[DFT (r2SCAN)] (510)-oriented orthorhombic Ga3MgGeN5 surface [#20]: surface energy σ = 2.01 J m⁻²
[DFT (r2SCAN)] cubic Mg6GeO8 [#225], temperature: 300: r2SCAN-BTE phonon thermal conductivity at room temperature, maximised over all directions = 14.93 W m⁻¹ K⁻¹, isotope-pure κph at room temperature, averaged over directions (BTE, r2SCAN) = 15.37 W m⁻¹ K⁻¹, relative weight of four-phonon processes in the scattering of heat-conducting phonons at room temperature (r2SCAN Boltzmann transport) = 3.3 %, phonon MFP at 50% of cumulative κL at room temperature from the Boltzmann transport equation with r2SCAN = 53.4 nm, κph,a (300 K, r2SCAN BTE) = 14.93 W m⁻¹ K⁻¹, component of the lattice thermal conductivity tensor along b at room temperature (DFT-r2SCAN, BTE) = 14.93 W m⁻¹ K⁻¹
[hybrid DFT (HSE06)] tetragonal silver copper tantalum sulfide (Ag2CuTaS4) [#111]: computed smallest direct band-gap energy Eg,dir = 3.40 eV, mass density = 4.63 g cm⁻³, formation energy ΔEcp relative to the most competing phases = -7 meV/atom
[r2SCANh] rhombohedral calcium titanium oxide (CaTiO3) [#167]: net magnetization = 0.00 μB per atom
[DFT (r2SCAN)] monoclinic lithium zirconium aluminum carbide (LiZrAlC2) [#10]: net magnetization = 0.00 μB per atom
[hybrid DFT (HSE06)] rhombohedral BiSiSe3 [#148]: computed Eg = 1.30 eV
[r2SCAN+rVV10] triclinic Rb8Ge4Sb4O3S13I4 [#1]: heat of formation = -1.05 eV per atom
[DFT (r2SCAN)] WRuOs [Ama2]: mass density = 18.16 g cm⁻³, formation energy ΔEcp relative to the most competing phases = 104 meV/atom, E_coh per atom = 7.40 eV per atom, D(EF) = 0.85 per eV per atom
[Boltzmann equation in PET-MAD, on a structure that the potential relaxed and DFT didn't] tetragonal calcium hafnium nickel antimonide (CaHfNi2Sb2) [#115], temperature: 300: mean lattice thermal conductivity κL at room temperature (BTE, machine learning potential) = 4.46 W m⁻¹ K⁻¹, largest principal value of the lattice thermal conductivity tensor at room temperature (machine learning interatomic potential, phonon BTE) = 4.82 W m⁻¹ K⁻¹, lowest principal lattice thermal conductivity (LTC) at room temperature from a phonon BTE calculation with a machine learning potential (MLP) = 3.74 W m⁻¹ K⁻¹, κph anisotropy ratio (max/min, 300 K, MLFF + BTE) = 1.29, average isotopically pure lattice thermal conductivity at room temperature (BTE, machine-learning potential) = 4.55 W m⁻¹ K⁻¹, mean ratio of phonon linewidth to phonon frequency at room temperature from the Boltzmann equation with MLIP force constants = 1.17 %
[Meep, on r2SCAN+rVV10 with the gap of HSE06] tetragonal lithium copper silver antimonide (Li4CuAgSb2) [#115]: wire-grid polarisation extinction ratio for 365 nm light = 57.5 dB, transmission of the wire grid at 365 nm = 57 %
[r2SCAN's bands fitted to HSE06's (with spin-orbit coupling)] tetragonal Mo3Sb5Te2 [#139], temperature: 600, bands: hse06, carriers: holes, doping: 19: HSE06+SOC band gap of the bands used = 1.14 eV
[r2SCAN+U] orthorhombic rubidium nickel oxide (RbNiO2) [#61]: incompressibility = 65 GPa